DFT results

compound  space group  system  theory  result
LuMgAlC2  P-4m2  on the lattice of LuCdAlC2  DFT-PBE  hole mass (harmonic mean over directions) 0.755 m_e
SnPtSe4  -  sheet  DFT-PBE  hole mass (harmonic mean over directions) 0.436 m_e; mean in-plane Young's modulus of the sheet 64.08 N/m